Simulation summary

When Zn on Si's site near the interface of amorphous SiO2 on amorphous InGaZnO4 (model 2) (1.9 Å into the amorphous SiO2 from interface 2, at a site bonded to 4 O) is calculated with TASK (remark: one site in one model; a metastable level in HSE06; includes a wider rearrangement of the stack; involves a charge at which the stack's own anions bond to each other; the same calculation in HSE06 missed its lab check), the defect level (0/-1) above E_V of a-InGaZnO4 is 0.54 eV.